Calculated properties

MACE-MPA-0 (machine-learned potential) run on rhombohedral Fe3Sn2 (R-3m), +3% (0001) biaxial strain, out-of-plane dimension fixed finished: energy difference ΔE with respect to the unstrained lattice = 16.50 meV per atom, mean biaxial stress (tension positive) = 4.874 GPa
r2SCAN meta-GGA run on tetragonal WRu2Ni3Al4 (P4mm), uniaxial strain ε = +1% along [110] (remark: doubtful) finished: energy difference ΔE with respect to the unstrained lattice = 0.980 meV per atom
SevenNet-l3i5 (machine-learned potential) run on cubic Sc4C3 (I-43d), -2.4% (110) biaxial strain, out-of-plane dimension fixed finished: energy difference ΔE with respect to the unstrained lattice = 17.03 meV per atom, mean biaxial stress (tension positive) = -8.855 GPa
PET-OMat-S (machine-learned potential) run on hexagonal SmCo3B2 (P6/mmm), uniaxial [0001] strain of -3.6%, laterally clamped finished: energy difference ΔE with respect to the unstrained lattice = 12.18 meV per atom, stress along the uniaxial loading direction (positive for tension) = -10.19 GPa
r2SCAN meta-GGA run on Ga2B3N5 (Cm), +1.5% biaxial strain in the (010) plane finished: energy difference ΔE with respect to the unstrained lattice = 7.380 meV per atom, mean biaxial stress (tension positive) = 10.22 GPa
SevenNet-l3i5 (machine-learned potential) run on Ca2CuF8 (C2/m), +1% biaxial strain in the (010) plane finished: energy difference ΔE with respect to the unstrained lattice = 1.197 meV per atom, mean biaxial stress (tension positive) = 1.381 GPa
MACE-MPA-0 (machine-learned potential) run on tetragonal Ir3Pt2Al5 (P4/mmm), (001) plane strained biaxially by -2% finished: energy difference ΔE with respect to the unstrained lattice = 7.742 meV per atom, mean biaxial stress (tension positive) = -4.740 GPa
rev-vdW-DF2 run on monoclinic Hf2TiS4Se2 (Cm), (001) plane strained biaxially by +0.5% finished: energy difference ΔE with respect to the unstrained lattice = 0.439 meV per atom, mean biaxial stress (tension positive) = 0.770 GPa
DFT (PBEsol) run on delafossite silver aluminium oxide (R-3m), uniaxial strain ε = -2.4% along [1-100] finished: energy difference ΔE with respect to the unstrained lattice = 5.680 meV per atom, stress along the uniaxial loading direction (positive for tension) = -6.815 GPa
PET-OMat-S (machine-learned potential) run on tetragonal Cs2NiBrCl5 (I4mm), (001) plane strained biaxially by -1.2% finished: energy difference ΔE with respect to the unstrained lattice = 0.460 meV per atom, mean biaxial stress (tension positive) = -0.182 GPa
PET-OMAD-S (machine-learned potential) run on hexagonal ZrRuSi (P-62m), +3.6% [1-100]/[0001] shear strain finished: energy difference ΔE with respect to the unstrained lattice = 7.356 meV per atom, shear stress = 4.198 GPa
PET-OMat-S (machine-learned potential) run on orthorhombic Sc4S3 (Cmmm), (001) plane strained biaxially by -3% finished: energy difference ΔE with respect to the unstrained lattice = 18.00 meV per atom, mean biaxial stress (tension positive) = -5.402 GPa